compound  symmetry  theory  net moment [μB per atom]
Heusler Cu2TiIn  -  r²SCAN  0.00
Cu2InS3  Cc  r²SCAN  0.00
Al4SiO8  C2/m  r2SCAN+rVV10  0.00
Zr5MnSb2  I4/mcm  r²SCAN  0.00